DFT results

ScTaCo2Bi2 (Pmn21), (100) surface, 8.6 Å film by r²SCAN → ionization energy 4.2 eV
Cs2Li3At5 (C2/m), (010) surface, 9.6 Å film by PBEsol → ionization energy 5.4 eV
RbZnP (rubidium zinc phosphide) (#194), (11-20)-oriented surface, 10.1 Å slab by PBEsol → ionization energy 3.6 eV
GeSiN2O (#9), (010)-oriented surface, 11.3 Å slab by HSE06 → ionization energy 7.4 eV
RbNaCdO2, (001) film, about 7 Å thick (on the ordered crystal's own axes) by HISS → ionization energy 4.9 eV
YAgSe2 (P-421m), (100) surface, 6.6 Å film by r²SCAN → ionization energy 6.4 eV
K2NiCl4 (potassium nickel chloride) (#139), (100)-oriented surface, 11.8 Å slab by r²SCAN → ionization energy 6.0 eV
AgBSe2 (#122), (110)-oriented surface, 6.0 Å slab by HSE06 → ionization energy 6.0 eV